DFT-PBEsol predicts that the HfNH (110) surface (F-43m, No. 216) (8.7 Å thick) has an E_surf of 1.6 J/m2.

DFT (r2SCAN) gives a neutral scandium-site vacancy (V_Sc) (13-fold site) in Sc3Se (P1, No. 1) (32-atom supercell) an average outward displacement of the defect's nearest neighbors of 0.004 Å and a largest host-atom relaxation distance of 0.159 Å.

PBEsol+DMFT predicts that Be substituting for O (site 1 of 2) in SrNi4O8 (R-3m) (1 in 16) has a largest local d moment surviving at long times in the paramagnet of 1.852 μ_B and a max. instantaneous d moment of 1.895 μ_B.

MACE-MPA-0 (machine-learned potential) gives BaAl2S4 (I422) a frequency of the lowest Γ-point optical mode (negative values denote imaginary frequencies) of 41.78 cm⁻¹.